Simulation summary

tetragonal Rb₃Ca₂Br₇ in I4/mmm was studied in r2SCAN+rVV10, where its in-plane electron effective mass m*_ab equals 0.39 m₀ and its electron effective mass along c equals 0.41 m₀.